Calculated properties

compound & space group & method & remark & bulk over shear modulus & longitudinal sound speed [km/s] & transverse sound speed [km/s] & mean sound speed [km/s] & Debye temperature [K] & minimum lattice thermal conductivity [W/(m K)] \\
\hline
Ca$_2$IrH$_5$ & No. 107 & r2SCAN meta-GGA & - & 1.39 & 4.72 & 2.86 & 3.16 & 414 & 1.1 \\
W6Fe6C & Fd-3m & r2SCAN meta-GGA & metallic, and in good metals electrons carry most of the heat & 1.98 & 5.55 & 3.05 & 3.40 & 432 & 1.2 \\
Ti$_3$GaAl$_2$ & No. 65 & r2SCAN meta-GGA & metallic, and in good metals electrons carry most of the heat & 1.56 & 7.00 & 4.12 & 4.57 & 541 & 1.3 \\
Mg3In2Sn6 & P-1 & r2SCAN meta-GGA & metallic, and in good metals electrons carry most of the heat & 6.40 & 2.89 & 1.04 & 1.18 & 119 & 0.32 \\
La$_4$N$_2$TeSe$_2$ & No. 12 & r2SCAN+rVV10 & - & 1.72 & 3.68 & 2.11 & 2.34 & 229 & 0.47 \\
Ir8Pd & I4/mmm & r2SCAN meta-GGA & metallic, and in good metals electrons carry most of the heat & 1.73 & 5.41 & 3.09 & 3.43 & 421 & 1.1 \\
Cs$_2$Hg$_3$Sn$_2$S$_8$ & No. 2 & r2SCAN+rVV10 & - & 2.27 & 2.53 & 1.33 & 1.49 & 144 & 0.31 \\
ZnGaAl2 & P4/mmm & r2SCAN meta-GGA & metallic, and in good metals electrons carry most of the heat & 3.31 & 4.81 & 2.23 & 2.51 & 298 & 0.82 \\
C$_8$H$_2$O$_3$Br$_2$ & No. 2 & r2SCAN+rVV10 & - & 2.36 & 2.90 & 1.51 & 1.68 & 211 & 0.58 \\
La$_2$PdGa$_7$ & No. 99 & r2SCAN meta-GGA & metallic, and in good metals electrons carry most of the heat & 2.23 & 4.27 & 2.26 & 2.53 & 277 & 0.66 \\
C$_4$H$_{14}$MgN$_2$O$_{10}$P$_2$ & No. 4 & r2SCAN+rVV10 & - & 1.94 & 5.35 & 2.96 & 3.30 & 481 & 1.5 \\
Nb$_3$Al$_2$ & No. 127 & r2SCAN meta-GGA & metallic, and in good metals electrons carry most of the heat & 1.59 & 6.87 & 4.01 & 4.45 & 514 & 1.2 \\